{"compound": "hydroxylated m-ZrO2(-111) at a bridging OH coverage of 4.5 nm⁻²", "system": "surface O atom (bonded to 3 Zr, and to Cl of the adsorbate; 0.8 Å below the adsorbate-free surface's top heavy atom) beside reacted ClF3 (split into ClF (on O) and 2 × F (on Zr)), adsorbate coverage of 0.75 per nm²", "method": "r2SCAN ΔSCF on r2SCAN+rVV10 geometries", "remark": "its lab check passed, but had no case like this; other products may be lower", "O 1s BE (vs. E_vac of the adsorbate-free surface, one-point calibration to experiment) [eV]": 536.09, "O 1s chemical shift referenced to the substrate's own O 1s line [eV]": 1.43, "initial-state term of ΔEB(O 1s) relative to the substrate line [eV]": 1.41, "ΔBE_final(O 1s) vs. substrate peak [eV]": 0.02}
{"compound": "CH3Br adsorbed on Si-terminated NbSi2(10-12)", "method": "RPBE//rev-vdW-DF2", "remark": "the same calculation in rev-vdW-DF2 missed its lab check", "E_ads (negative if bound) [eV]": 0.06, "E_form (ref. CH4(g), HBr(g), H2(g)) [eV]": 0.90}